1. TaV$_{2}$/GaP(001) stack: r2SCAN interface energy -0.06 J/m²
2. IrSn$_{2}$/β-Ga$_{2}$O$_{3}$(001) stack: r2SCAN interface energy 1.33 J/m²
3. Cd/CdTe(001) stack: r2SCAN interface energy 0.45 J/m²
4. ZrGa$_{2}$/AlN(0001) stack: r2SCAN interface energy 2.02 J/m²